RPA, on RPBE's structures run on Nb5Se2S2 [C2/m], (001) surface, sites: 1 finished: N adsorption energy (RPA) = 0.65 eV